* monoclinic Ge2WO5 (space group P2_1/c): r2SCAN meta-GGA formation energy from the elements -1.6 eV/atom